CdPtSi (Pnma) | DFT-r2SCAN | a: 6.678 angstrom | lattice parameter b: 3.857 angstrom | lattice parameter c: 7.878 angstrom | ρ: 10.98 g cm⁻³ | nearest-neighbor distance averaged over all atoms: 2.566 angstrom | average distance from Si to its 4 nearest neighbors: 2.507 angstrom
Mg8SiGe3 (Pm-3m) | DFT-r2SCAN | a: 6.347 angstrom